rev-vdW-DF2 predicts that the band of the O-H stretch of OH bonded to Si (2 modes per cell) at the reacting site before the step O-H* + SiMe3(NEt2) → O-SiMe2(NEt2)* + CH4 on amorphous SiO2 with 4.1 OH per nm² (1.5 nm² cell) (remark: not checked against measurements; one small patch, and a learned potential made the glass) has an absolute IR intensity A per cell (E-field perpendicular to the surface) of 60 km/mol.